According to PET-OMAD-S (machine-learned potential), BaMgPd2In2 (P-3m1) has a lowest optical-branch frequency at the BZ center (negative for an imaginary mode) of 53.57 cm-1.
According to PBEsol, orthorhombic CuAl5 (Pmmm) (on the lattice of AgAl5) has a N(E) within ~0.2 eV of E_F of 0.361 states/eV per atom, a direction-averaged Drude plasma frequency of 9.803 eV and a direction-averaged resistivity scaling figure of merit (ρ_0λ) of 6.524 10⁻¹⁶ Ω m².